At the HSE06 level, wurtzite GaN (No. 186) (+1.2% axial strain in the [11-20] direction) shows a calculated band gap Eg of 3.2 eV. In experiments on unstrained GaN (P63mc), the band gap is 3.4 eV (bulk).